Calculated properties

Cs2NaTlF6 (Fm-3m, cubic) by r²SCAN → magnetization M 0.0 μB per atom
Rb3Ta3O6(BO3)2 (P-62m, hexagonal) by r²SCAN → magnetization M 0.0 μB per atom